First-principles data

When ordered Mg0.5Cd0.5Se (#115) is calculated with PET-MAD-S 1.6 (machine-learned potential), the formation energy referenced to the F-43m phases of MgSe and CdSe is 1.741 meV per atom.